DFT-PBEsol run on Nb3GaAl8 [Immm] finished: cell volume per atom = 15.7 Å3/atom
DFT (r2SCAN) run on Ni₈Pt₁₉Ag₈Be [P-3m1] (remark: the magnetic order is undecided) finished: magnetization M = 0.00 μB/atom
RPBE run on CoPd [Cmcm], (001) facet finished: γ_surf = 1.48 J m⁻²
DFT (r2SCAN) run on Fe₄Ni₁₈AlB₆ [Imm2] finished: calculated VBM–CBM gap = 0.00 eV